At the r²SCAN level, orthorhombic ZrGeTe3 (space group Pnma, orthorhombic) shows an energy of formation of -0.64 eV per atom.
At the r²SCAN level, the (0 1 2) orthorhombic yttrium scandium palladium silicide Y2Sc3Pd4Si6 surface (space group Immm, orthorhombic) shows a work function of 3.67 eV.
According to HSE, hexagonal Mg2ZnBN3 (space group P6_3/mmc, hexagonal) has a calculated least direct gap of 2.08 eV.
At the HSE level, zircon-type ThGeO4 shows a calculated least direct gap of 5.99 eV and a calculated band gap with spin-orbit coupling of 5.73 eV.
According to r²SCAN+rVV10, tetragonal COF2 (space group P-42_1m, tetragonal) has an energy of formation of -1.64 eV per atom.
At the r²SCAN+D4 level, the (2 0 -1) monoclinic AsTe2 surface (space group C2/m, monoclinic) shows an ionization potential of 4.55 eV.
At the r²SCAN level, orthorhombic Mg3RhSn intermetallic (space group Cmcm, orthorhombic) shows a net moment of 0.00 μB per atom.
According to r²SCAN, the (1 1 -2) monoclinic zirconium tantalum silicide ZrTa11Si24 surface (space group C2, monoclinic) has a surface energy of 2.04 J/m².
At the r²SCAN+rVV10 level, the (302) surface of pyrite-type MgTe2 (space group Pa-3) shows a surface energy of 0.55 J/m².
According to r²SCAN+rVV10, the (1 0 0) monoclinic Ba5Si8O21 surface (space group C2/c, monoclinic) has an adsorption energy of H2O by the try's functional of -1.45 eV.
At the r²SCAN level, the (1 0 0) monoclinic calcium bismuth selenide CaBi2Se4 surface (space group P2/m, monoclinic) shows a surface energy of 0.24 J/m².
According to r²SCAN+rVV10, the (2 1 1) tetragonal zinc molybdenum oxide ZnMo8O10 surface (space group I4_1md, tetragonal) has a surface energy of 2.24 J/m².
At the r²SCAN level, Sc16Zr48B (space group I4/mmm) (no spin) shows a volume of 23.2 Å³ per atom.
According to r²SCAN+rVV10, CuBS2 (space group I-42d) has a density of 4.12 g/cm³, an energy above competing phases of -23 meV/atom and a cohesive energy of 4.61 eV/atom.
At the r²SCAN+U level, triclinic yttrium nickel manganese oxide Y4NiMn3O12 (space group P-1, triclinic) shows a net moment of 0.65 μB per atom.
At the HSE level, a neutral O vacancy in rhombohedral LaGaO3 (space group R-3c) shows a change of the net moment by a vacancy of 0.00 μB.
At the r²SCAN level, orthorhombic Ca3Ni2Ga9 intermetallic (space group Immm, orthorhombic) shows a density of 5.81 g/cm³, an energy above competing phases of 60 meV/atom, a cohesive energy of 3.41 eV/atom and a states at Fermi level of 0.35 per eV per atom.
According to HSE, NaAl(AsO4)F (space group C2/c) has a calculated band gap of 6.08 eV.
According to r²SCAN, monoclinic zirconium tin oxide Zr3SnO7 (space group P2_1, monoclinic) has a density of 5.16 g/cm³, an energy above competing phases of 103 meV/atom and a cohesive energy of 6.87 eV/atom.
According to r²SCAN, Mn4Ru3Ga2 (space group P-1) has a largest atomic moment of 3.61 μB, a magnetisation of 0.00 T, a size of the spin polarisation at Fermi level of 0.00 % and a lead of parallel spins over the best other order of -286 meV per magnetic atom.
According to RPBE, the (110) surface of B2 MnNi (space group Pm-3m) (slab: large) has an adsorption energy of C by RPBE of 2.06 eV, an adsorption energy of O by RPBE of -0.46 eV and an adsorption energy of C less that of O by RPBE of 2.52 eV.
At the r²SCAN+rVV10 level, Cs3Bi (space group Fm-3m) shows an energy of formation of -0.54 eV per atom.
At the r²SCAN level, monoclinic Na6Si2Se7 (space group C2/c, monoclinic) shows a shear modulus of 11 GPa and a Young's modulus of 29 GPa.
At the r²SCAN level, cubic yttrium magnesium nitride Y3Mg3N (space group Fd-3m, cubic) shows a shear modulus of 42 GPa and a Young's modulus of 103 GPa.